PBE predicts that the (100) surface of TiSiO4 in Cmmm (12.6 Å film) has an ionization energy of 7.56 eV. PBEsol+D3(BJ) predicts that a 2D sheet of BiSbSe₂Te in R3m (number of layers: 1) has an ionization energy of 5.70 eV. PBE0@PBE predicts that a (10-10)-oriented ordered CsCl₀.₅I₀.₅ surface in R-3m (d_slab = 10.1 Å) has an ionization energy of 5.93 eV. revPBE gives a (110)-oriented slab of ZnO (thickness ≈ 10 Å, Cd substituted for the outermost Zn) an ionization energy of 5.11 eV. HSE06@PBE gives the (11-20) surface of Ag2BrI in R3m (6.7 Å film) an ionization energy of 6.57 eV. PBE+D3(BJ) predicts that a sheet of HfSSe in P2/m (1 layer) has an ionization energy of 5.71 eV. PBE+D3(BJ) gives a 2D sheet of WSTe in R3m (2-layer-thick film) (remark: doubtful) an ionization energy of 3.08 eV. r²SCAN predicts that a (10-10)-oriented w-BN surface (d_slab = 6.6 Å) has an ionization energy of 5.89 eV. When the (110) surface of InP (F-43m) is measured, the ionisation energy is 5.77 eV (single crystal, (110) face, 1x1 surface). PBE gives a (110)-oriented zinc blende InP surface in F-43m (d_slab = 12.6 Å) an ionization energy of 5.19 eV. HSE06@PBE gives a (11-20)-oriented CsLuS₂ surface in P6₃/mmc (d_slab = 5.9 Å) an ionization energy of 4.50 eV. rev-vdW-DF2 predicts that a (11-20)-oriented CaGa₂As₂ surface in R-3m (d_slab = 4.0 Å) has an ionization energy of 4.23 eV. PBE predicts that the (100) surface of monoclinic AlNbO4 in C2/m (11.6 Å film) has an ionization energy of 7.77 eV. PBEsol gives the (11-20) surface of Al2AsSb in P3m1 (8.4 Å film) an ionization energy of 5.17 eV. PBE+D3(BJ) predicts that a (010)-oriented In₂AlPAs₂ surface in Cm (d_slab = 4.1 Å) has an ionization energy of 5.32 eV. revPBE gives a (11-20)-oriented ordered GaP₀.₅As₀.₅ surface in P3m1 (d_slab = 5.9 Å) an ionization energy of 5.28 eV. r²SCAN gives a sheet of Ge2SSe an ionization energy of 4.92 eV. PBE0@PBE gives a 2D sheet of ordered W₀.₅Mo₀.₅S₂ in Pmma (2-layer-thick film) an ionization energy of 6.02 eV. PBEsol gives a (010)-oriented ordered Ga₀.₅Al₀.₅As surface in Cm (d_slab = 4.0 Å) an ionization energy of 5.67 eV. PBE+D3(BJ) gives a sheet of W2SSe3 in P21/m (2 layers) an ionization energy of 5.23 eV. In the lab, GaSe (phase not stated) shows an ionisation energy of 5.4 eV. PBE+D3(BJ) predicts that a 2D sheet of delta-GaSe (2-layer-thick film) has an ionization energy of 5.49 eV. revPBE+D3(BJ) predicts that the (11-20) surface of ZnSiN2 in P3m1 (9.1 Å film) has an ionization energy of 5.01 eV. HSE06@PBE gives the (11-20) surface of SiGe in R-3m (7.9 Å film, hydrogen-capped) an ionization energy of 4.93 eV. TPSS predicts that a 2D sheet of LuTlPI (remark: doubtful) has an ionization energy of 5.31 eV. r²SCAN gives a (010)-oriented Ga₃PAs₂ surface in Imm2 (d_slab = 5.9 Å) an ionization energy of 5.47 eV. PBE predicts that a (001) film of Ba2SnO4 (about 13 Å thick) has an ionization energy of 3.62 eV. PBE predicts that a 2D sheet of Hf₂SnS₃Se₃ in Cm (2-layer-thick film) (remark: doubtful) has an ionization energy of 6.04 eV. WC predicts that the (110) surface of BNbO4 in I41/amd (8.7 Å film) has an ionization energy of 7.74 eV. PBE predicts that a (010)-oriented ordered Cd₀.₂Hg₀.₄Zn₀.₄Te surface in Cm (d_slab = 8.8 Å) has an ionization energy of 4.97 eV. PBE gives a (11-20)-oriented Ga₃AsSb₂ surface in P3m1 (d_slab = 8.5 Å) an ionization energy of 4.62 eV. LDA gives a sheet of Ga2TeS (remark: doubtful) an ionization energy of 5.34 eV. PBE+D3(BJ) gives a 2D sheet of Hg₂GeO₄ in Fddd (2-layer-thick film) an ionization energy of 6.75 eV. HSE06@PBE gives a (10-10)-oriented Ca₂NH surface in P-3m1 (d_slab = 12.0 Å) an ionization energy of 2.75 eV.